Formula & Symmetry & System & Theory & Remark & Result \\
\hline
MgY$_{2}$Cu$_{2}$ & P4/mbm & Lu$_\text{Y}$, 6.25% Lu & DFT (PBEsol) & - & density of states within about 0.4 eV of the Fermi level 0.879 states/eV per atom \\
Ti$_{2}$Ga$_{3}$ (100) surface & P4/m & 21.7 Å film & HSE06 hybrid DFT & - & density of states within about 0.2 eV of the Fermi level 0.382 states/eV per atom \\
Ba$_{2}$FeGe$_{2}$O$_{7}$ & P$\bar{4}$2$_{1}$m & - & HSE06 hybrid DFT & - & computed gap between filled and empty levels 2.195 eV; largest spin moment on one atom 3.482 μB \\
ordered Sc$_{0.75}$In$_{0.25}$N & I4/mmm & - & r2SCAN meta-GGA & - & formation energy -1.62 eV per atom \\
InCrS$_{3}$ & Cmc2$_{1}$ & - & PBEsol+SOC & - & largest spin moment on one atom 2.903 μB; largest orbital moment on one atom, in size 0.024 μB \\
Hf$_{2}$MnAu$_{9}$ & P4/mmm & - & r2SCAN meta-GGA & - & density of states within about 0.4 eV of the Fermi level 0.706 states/eV per atom; spin polarisation near the Fermi level -7.11 %; largest spin moment on one atom 4.566 μB \\
NaInSe$_{2}$ & R$\bar{3}$m & - & DFT (PBEsol) & - & formation energy -0.80 eV per atom \\
ZnAl$_{2}$SnN$_{4}$ & Pm & In$_\text{Sn}$, 1 in 4 & r2SCAN meta-GGA & - & net spin moment of the cell 1 μB; largest spin moment on one atom 0.292 μB \\
ordered Ta$_{2}$W$_{0.5}$Mo$_{0.5}$ & P4/mmm & - & DFT (PBEsol) & without LO-TO splitting & highest zone-center phonon frequency 218 cm⁻¹ \\
Li$_{2}$MnBr$_{5}$ & Cm & - & r2SCAN meta-GGA & - & computed widest gap near the Fermi level 1.377 eV; computed gap between filled and empty levels 0.926 eV \\
Ti$_{4}$CoBi$_{2}$ & C2/c & Vac$_\text{Ti}^{0}$, 28-atom cell & BEEF-vdW & - & density of states within about 0.4 eV of the Fermi level 1.051 states/eV per atom \\
Cr$_{3}$Rh$_{5}$ & Amm2 & - & DFT (PBEsol) & doubtful & density of states within about 0.4 eV of the Fermi level 0.954 states/eV per atom; shear modulus (Hill average) 154.5 GPa; Young's modulus (Hill average) 388.1 GPa; largest spin moment on one atom 0.994 μB; Poisson's ratio (Hill average) 0.256; longitudinal speed of sound in a polycrystal 6.554 km/s \\
Pd$_{2}$Pt$_{6}$Si & Immm & - & SOGGA & doubtful: the cell and its end members may not have kept one structure & energy of mixing from Pd8Si and Pt8Si in the I4/mmm structure 1.840 meV/atom \\
Sr$_{2}$HgAsSb (100) surface & Cmc2$_{1}$ & 6.9 Å film & r²SCAN+D3(BJ) & - & surface energy 0.79 J/m² \\
TlSe-type In$_{0.5}$Ga$_{0.5}$Te & - & Pb$_\text{In}$, 1 in 8 & r²SCAN+SOC & doubtful: it includes the strain energy of another functional's geometry & substitution energy 0.32 eV \\
Sc6MnAs2 & - & (10-10) film, about 12 Å thick (on the ordered crystal's own axes) & HSE06 hybrid DFT & - & work function 2.84 eV \\